{"formula": "Pb2PtO6", "sg": "Pnnm", "case": "(110) surface", "xc": "r2SCAN meta-GGA", "vacuum work function [eV]": 6.80}
{"formula": "normal spinel magnesium aluminate", "xc": "Boltzmann equation in r²SCAN", "relative coherence contribution to the lattice thermal conductivity at 300 K (BTE, r2SCAN) [%]": 3.38, "ratio of κL in the most conductive direction to that in the least conductive at 300 K (Boltzmann transport, r²SCAN)": 1.00, "smallest eigenvalue of the κL tensor at 300 K (r2SCAN-BTE) [W m⁻¹ K⁻¹]": 35.83, "average phonon linewidth-to-frequency ratio at 300 K from the Boltzmann transport equation with r2SCAN [%]": 0.77, "avg. lattice thermal conductivity (LTC) at 300 K with the r2SCAN meta-GGA [W m⁻¹ K⁻¹]": 35.8, "experiment": "thermal conductivity = 0.15 W/(cm K) (spinel, single crystal, 298 K)"}